Computed values

| Formula | Case | Method | Bader atomic charge of Y [e] | sum of the Bader charges of the ligands [e] | Displacement of the Y atom away from the surface [angstrom] | Shortest Y–surface bond length [angstrom] | Number of remaining Y–surface bonds |
|---|---|---|---|---|---|---|---|
| (010) surface of YF₃ with one extra YF₃ unit | added Y atom (originally bonded to 6 F) carrying 2 hfac (the surface has 2 F fewer), 1.66 nm² cell | r²SCAN+rVV10 | 2.37 | -1.57 | 0.03 | 2.12 | 4 |